With DFT (PBEsol), we obtain for Heusler Ni2MnSn (Fm-3m) (-0.8% biaxial strain in the (111) plane) a magnetization M of 1.0 μB per atom. Experiment gives unstrained Ni2MnSn (L2_1 Heusler, Fm-3m) a saturation moment per atom of 1.05 μB. Calculations on EuLaO3 (P3m1) with DFT (LDA) yield a magnetization M of 1.2 μB per atom. With DFT (PBEsol), we obtain for HfO8Ti2V (Pmmm) ([001] axis strained by +2%, remaining dimensions unchanged) a magnetization M of 0.1 μB per atom. Calculations on ordered MnS0.5Se0.5 (P-6m2) (P = 15 GPa) with DFT (PBEsol) yield a magnetization M of 0.0 μB per atom.